DFT results

| compound | symmetry | system | theory | result |
|---|---|---|---|---|
| BeZnGe2As4 | No. 82 | - | PET-MAD-S 1.6 (machine-learned potential) | modulus of rigidity (Hill average) 44.82 GPa; Hill-averaged Young's modulus 110.2 GPa; C11 108.9 GPa; C12 46.93 GPa; C13 46.85 GPa; C33 110.8 GPa |
| Sn5GeS6 | - | sheet | MACE-MPA-0 (machine-learned potential) | mixing enthalpy ΔH_mix with respect to GeS and SnS in the same 2D structure 1.067 meV atom⁻¹ |